DFT results

We ran r²SCAN+rVV10 on the reaction HfCp(NMe2)3 → C11H22HfN3* + H* (by C-H scission; HfCp(NMe2)3 = (cyclopentadienyl)tris(dimethylamido)hafnium) at a full inhibitor layer of N,N-dimethylaniline (bound by PhNMe2 → C8H10N* + ½ H2; 2.0 per nm²), less one molecule per cell, on bare W(110) slab (slab cell with a surface area of 1.48 nm²) and found that its Bader charge of the reacting W atom at the transition state is 0.26 e, its Bader charge of the reacting C atom at the transition state is -0.49 e and its Bader charge of the reacting H atom at the transition state is -0.15 e.